Computed values

[r2SCAN on HSE06 geometries] beta-Si3N4 (space group P63/m), interstitial Ta, charge +2, spin 3/2, about S6 symmetry, nucleus: N with 3 Si at 1.70 to 1.74 Å, 4.47 Å from the atom with the most spin, mean of 6 alike: quadrupole coupling eQVzz/h of ¹⁴N = -2.37 MHz, net spin on the atom (in its Voronoi cell) = 0.004 electrons
[r2SCAN on HSE06 geometries] w-AlN, P incorporated on the N sublattice, charge +1, spin 1/2, about C3v symmetry, nucleus: N with 4 Al at 1.88 to 1.91 Å, 3.15 Å from the atom with the most spin, mean of 3 alike: quadrupole coupling eQVzz/h of ¹⁴N = 0.20 MHz, net spin on the atom (in its Voronoi cell) = 0.048 electrons
[r2SCAN on HSE06 geometries] c-BN, B self-interstitial, charge 0, spin 1/2, about C2v symmetry, nucleus: N with 3 B at 1.28 to 1.43 Å, with the most spin: quadrupole coupling eQVzz/h of ¹⁴N = -2.53 MHz, net spin on the atom (in its Voronoi cell) = 0.467 electrons
[DFT-HSE06] wurtzite GaN, F–P defect pair (Fᵢ–P_N), charge 0, spin 1/2, about Cs symmetry, nucleus: N with 4 Ga at 1.93 to 1.98 Å, 3.19 Å from the atom with the most spin (remark: this charge is never the stable one; the sign means little, as η is near 1): quadrupole coupling eQVzz/h of ¹⁴N = -0.38 MHz, field-gradient asymmetry η = 0.98
[r2SCAN on HSE06 geometries] Si2N2O (space group Cmc21), Cu on Si's site, charge 0, spin 3/2, about C1 symmetry, nucleus: N with 2 Si at 1.68 to 1.69 Å and 1 Cu at 1.87 Å, 1.87 Å from the atom with the most spin: quadrupole coupling eQVzz/h of ¹⁴N = -1.89 MHz, net spin on the atom (in its Voronoi cell) = 0.306 electrons
[PBEsol on HSE06 geometries] 4H-SiC, N–C defect pair (Nᵢ–Cᵢ), 4H polytype, charge 0, spin 1/2, about C1 symmetry, nucleus: N with 1 C at 1.43 Å and 2 Si at 1.65 to 1.72 Å, part of the defect, 2.22 Å from the atom with the most spin (remark: this charge is never the stable one; the sign means little, as η is near 1): quadrupole coupling eQVzz/h of ¹⁴N = 2.68 MHz
[DD-PBE0 on HSE06 geometries] diamond cubic Si, N–Sb defect pair (Nᵢ–Sb_Si), charge +1, spin 1/2, about Cs symmetry, nucleus: N with 3 Si at 1.73 to 1.77 Å, part of the defect, 1.73 Å from the atom with the most spin (remark: sensitive to the k-mesh): quadrupole coupling eQVzz/h of ¹⁴N = -2.48 MHz, net spin on the atom (in its Voronoi cell) = 0.018 electrons